Calculated properties

formula, symmetry, system, functional, enthalpy of formation [eV per atom]
Al2NiY4La2, "Immm, #71", -, r2SCAN, -0.25
Ni2MoTiB2, "Pmn21, #31", -, r2SCAN, -0.60
La3Rh2Si3, Cmcm, no spin, r2SCAN, -0.90
Fe4F13, "P-4m2, #115", -, r2SCAN+U, -2.46
Au7Cu, "R3, #146", -, r2SCAN, 0.04
RuP3, "Im-3, #204", -, PBE, -0.41
Ni2NbTaSi2, "Pmn21, #31", -, PBE, -0.71
RhBiS, "P213, #198", -, r2SCAN+rVV10, -0.52